Simulation summary

With revTPSS, we obtain for spinel Cr2CdS4 in Fd-3m a calculated band gap Eg of 0.75 eV. As measured, it has an optical gap of 1.57 eV (spinel, absorption edge).